According to an optimally tuned hybrid (PBE-based), Sb2O3 in Pccn has an optimally tuned short-range exact-exchange fraction of 23.2 % and a quadratic spread of the Wannier function used to tune the functional of 0.97 Å².

According to an optimally tuned hybrid (PBE-based), half-Heusler RhScTe has an optimally tuned short-range exact-exchange fraction of 8.6 % and a quadratic spread of the Wannier function used to tune the functional of 5.16 Å².

At the an optimally tuned hybrid (PBE-based) level, Zn3TeO6 in R3 shows an optimally tuned short-range exact-exchange fraction of 25.2 % and a quadratic spread of the Wannier function used to tune the functional of 0.90 Å².

At the an optimally tuned hybrid (PBE-based) level, monoclinic Al₂BiYSe₆ in #6 shows an optimally tuned short-range exact-exchange fraction of 27.3 % and a quadratic spread of the Wannier function used to tune the functional of 2.64 Å².

According to an optimally tuned hybrid (PBE-based), CdSb2O6 in P-31m has an optimally tuned short-range exact-exchange fraction of 25.6 % and a quadratic spread of the Wannier function used to tune the functional of 0.87 Å².

At the an optimally tuned hybrid (PBE-based) level, triclinic In₂Hg₃Se₅I₂ in #1 shows an optimally tuned short-range exact-exchange fraction of 40.4 % and a quadratic spread of the Wannier function used to tune the functional of 2.64 Å².

According to an optimally tuned hybrid (PBE-based), trigonal In₄Lu₂O₉ in #165 has an optimally tuned short-range exact-exchange fraction of 25.8 % and a quadratic spread of the Wannier function used to tune the functional of 1.15 Å².

According to an optimally tuned hybrid (PBE-based), rhombohedral ZnCdNa₂F₆ in #146 has an optimally tuned short-range exact-exchange fraction of 43.2 % and a quadratic spread of the Wannier function used to tune the functional of 0.70 Å².

At the an optimally tuned hybrid (PBE-based) level, triclinic Na₂K₂Se₃S₃ in #1 shows an optimally tuned short-range exact-exchange fraction of 35.2 % and a quadratic spread of the Wannier function used to tune the functional of 4.06 Å².

At the an optimally tuned hybrid (PBE-based) level, monoclinic MoNaO₃F in #11 shows an optimally tuned short-range exact-exchange fraction of 22.0 % and a quadratic spread of the Wannier function used to tune the functional of 1.05 Å².

At the an optimally tuned hybrid (PBE-based) level, monoclinic GaMgCa₂N₃ in #8 shows an optimally tuned short-range exact-exchange fraction of 19.5 % and a quadratic spread of the Wannier function used to tune the functional of 1.79 Å².

At the an optimally tuned hybrid (PBE-based) level, BaCuSF in P4/nmm shows an optimally tuned short-range exact-exchange fraction of 24.8 % and a quadratic spread of the Wannier function used to tune the functional of 2.18 Å².

According to an optimally tuned hybrid (PBE-based), Na2LiGa3Te6 in I-42d has an optimally tuned short-range exact-exchange fraction of 35.5 % and a quadratic spread of the Wannier function used to tune the functional of 3.14 Å².

According to an optimally tuned hybrid (PBE-based), tetragonal SnMgLi₂S₄ in #82 has an optimally tuned short-range exact-exchange fraction of 34.7 % and a quadratic spread of the Wannier function used to tune the functional of 1.88 Å².

According to an optimally tuned hybrid (PBE-based), monoclinic InYSb₂O₈ in #13 has an optimally tuned short-range exact-exchange fraction of 27.7 % and a quadratic spread of the Wannier function used to tune the functional of 0.95 Å².

At the an optimally tuned hybrid (PBE-based) level, rhombohedral Ga₂CaN₂ in #166 shows an optimally tuned short-range exact-exchange fraction of 16.5 % and a quadratic spread of the Wannier function used to tune the functional of 1.91 Å².

At the an optimally tuned hybrid (PBE-based) level, rhombohedral Ca₃GeS₄ in #160 shows an optimally tuned short-range exact-exchange fraction of 30.4 % and a quadratic spread of the Wannier function used to tune the functional of 3.86 Å².

At the an optimally tuned hybrid (PBE-based) level, rhombohedral Nb₂CuLiO₆ in #146 shows an optimally tuned short-range exact-exchange fraction of 27.6 % and a quadratic spread of the Wannier function used to tune the functional of 2.08 Å².

At the an optimally tuned hybrid (PBE-based) level, 3R-RhCuO₂ shows an optimally tuned short-range exact-exchange fraction of 24.3 % and a quadratic spread of the Wannier function used to tune the functional of 0.99 Å².

At the an optimally tuned hybrid (PBE-based) level, triclinic ZrSCl₆ in #2 shows an optimally tuned short-range exact-exchange fraction of 50.5 % and a quadratic spread of the Wannier function used to tune the functional of 4.84 Å².

According to an optimally tuned hybrid (PBE-based), tetragonal AuPH₂ in #93 has an optimally tuned short-range exact-exchange fraction of 32.0 % and a quadratic spread of the Wannier function used to tune the functional of 1.07 Å².

At the an optimally tuned hybrid (PBE-based) level, tetragonal magnesium indium telluride in #121 shows an optimally tuned short-range exact-exchange fraction of 33.2 % and a quadratic spread of the Wannier function used to tune the functional of 3.05 Å².

According to an optimally tuned hybrid (PBE-based), tetragonal InLiGeTe₄ in #82 has an optimally tuned short-range exact-exchange fraction of 31.3 % and a quadratic spread of the Wannier function used to tune the functional of 3.05 Å².

At the an optimally tuned hybrid (PBE-based) level, orthorhombic SnTlBrF₂ in #46 shows an optimally tuned short-range exact-exchange fraction of 36.4 % and a quadratic spread of the Wannier function used to tune the functional of 2.23 Å².